HSE06 on r²SCAN geometries predicts that a Zn atom (bonded to 5 O at 1.93 to 2.26 Å) in amorphous InGaZnO4 with a low mass density of 5.53 g cm⁻³ (defect-free, melt-quenched sample 5) (remark: such values missed their lab check; a learned potential made the glass) has a quadrupole coupling C_Q of ⁶⁷Zn of 25.0 MHz.